{"formula": "titanium gold indium nitride Ti4AuInN2", "sg": "#187", "case": "Sn_In, on 1 of 4 sublattice sites", "xc": "r2SCAN", "DOS within ~0.4 eV of E_F [states/eV per atom]": 0.491}
{"formula": "Fe3Co4", "sg": "R-3m", "case": "Ni substituting for Co (site 2 of 2), 1 in 16", "xc": "r²SCAN+rVV10", "DOS within ~0.4 eV of E_F [states/eV per atom]": 0.500, "spin polarization P close to the Fermi level [%]": -51.59, "total spin moment m_s of the cell [μB]": 63.25, "max. atomic spin moment m_s [μB]": 3.063}
{"formula": "Zr4NbCN4", "sg": "Cm", "xc": "r²SCAN+SOC", "DOS within ~0.4 eV of E_F [states/eV per atom]": 0.344}
{"formula": "Rh2Pt intermetallic", "sg": "#164", "case": "neutral Pt_Rh, supercell of 27 atoms", "xc": "r2SCAN", "DOS within ~0.4 eV of E_F [states/eV per atom]": 1.478}
{"formula": "Ta3W3Mo", "sg": "Cm", "case": "Bi substituting for W (site 1 of 3), 1 in 12", "xc": "LDA", "DOS within ~0.4 eV of E_F [states/eV per atom]": 0.678}
{"formula": "Pt3Au2", "sg": "P-3m1", "case": "Ag substituting for Au, 1 in 14", "xc": "r²SCAN+SOC", "DOS within ~0.4 eV of E_F [states/eV per atom]": 0.815}
{"formula": "tantalum niobium germanide TaNb2Ge2", "sg": "#127", "xc": "HSE06", "DOS within ~0.4 eV of E_F [states/eV per atom]": 0.422}
{"formula": "NbMo2SSe5", "case": "neutral V_Se (site 1 of 5) in a sheet, supercell of 27 atoms", "xc": "rev-vdW-DF2", "DOS within ~0.4 eV of E_F [states/eV per atom]": 0.364}
{"formula": "rock-salt NbC", "case": "Na_Nb, on 1 of 16 sublattice sites", "xc": "HSEsol", "DOS within ~0.4 eV of E_F [states/eV per atom]": 0.299}
{"formula": "VMo4Sn intermetallic", "sg": "#65", "xc": "r2SCAN", "DOS within ~0.4 eV of E_F [states/eV per atom]": 0.862, "excess enthalpy over a mechanical mixture of Cmmm Mo5Sn and Cmmm V5Sn [meV per atom]": -30.70}
{"formula": "Hf3AlN", "sg": "Cmcm", "case": "B substituting for N, 1 in 6", "xc": "r²SCAN+SOC", "DOS within ~0.4 eV of E_F [states/eV per atom]": 0.478}
{"formula": "YAuAl", "sg": "Pnma", "case": "Pt substituting for Au, 1 in 8", "xc": "r2SCAN", "DOS within ~0.4 eV of E_F [states/eV per atom]": 0.492}
{"formula": "Sc4IrCu2Zn intermetallic", "sg": "#166", "case": "neutral V_Sc (8-fold site), supercell of 32 atoms", "xc": "r2SCAN", "DOS within ~0.4 eV of E_F [states/eV per atom]": 0.644}
{"formula": "TiAu9 intermetallic", "sg": "#12", "case": "Cd_Au (site 2 of 5), on 1 of 27 sublattice sites", "xc": "r2SCAN", "DOS within ~0.4 eV of E_F [states/eV per atom]": 0.415}
{"formula": "Mg3YCu8", "sg": "P1", "xc": "MS-B86bl", "DOS within ~0.4 eV of E_F [states/eV per atom]": 0.451}
{"formula": "hafnium tantalum carbide HfTa3C2", "sg": "#194", "case": "neutral H_i, supercell of 48 atoms", "xc": "SOGGA", "DOS within ~0.4 eV of E_F [states/eV per atom]": 0.561}